DFT results

compound & space group & case & functional & remark & result \\
\hline
Zr$_{3}$Co$_{2}$PdAl$_{3}$ & #157 & neutral vacancy on the Zr sublattice, 27-site supercell & DFT (LDA) & - & density of electronic states g(E) within roughly 0.4 eV on either side of the Fermi level 0.729 states/eV per atom \\
Hf$_{4}$Fe (100) & #87 & film thickness 11.5 Å & DFT (r2SCAN) & - & calculated energy gap 0.0 eV \\
PbGeSi$_{7}$C & #6 & - & DFT (r2SCAN) & - & ΔE$_{f}$ 0.3 eV atom⁻¹ \\
AgInGeS4 & I-4, no. 82 & Zn on the In site, site fraction 1/5 & hybrid DFT (HSE06) & - & calculated largest gap near E$_{F}$ 2.685 eV; calculated gap between the highest occupied and lowest unoccupied levels 0.000 eV \\
ordered CaY$_{2}$Al$_{0.5}$Ga$_{0.5}$O & #139 & - & hybrid DFT (HSE06) & - & v$_{L}$ (polycrystal) 5.908 km s⁻¹; speed of sound (shear waves, polycrystal) 3.614 km s⁻¹; θ$_{D}$ from elastic constants 430.3 K \\
Si$_{8}$C$_{7}$Ge & #216 & neutral vacancy on the C sublattice (site 2 of 2), 64-site supercell & DFT (PBEsol) & doubtful & total spin magnetic moment of the cell 0.241 Bohr magnetons; largest single-site spin moment (m$_{max}$) 0.010 Bohr magnetons \\
Ga$_{3}$NP$_{2}$ (100) & #119 & film thickness 5.5 Å & hybrid DFT (HSE06) & - & ionization potential (IP) 5.5 eV \\
berndtite (tin disulfide) & #164 & Pt dopant on a Sn site, site fraction 1/9 & MACE-MPA-0+D3(BJ) (machine-learned potential) & - & substitution energy 0.3 eV \\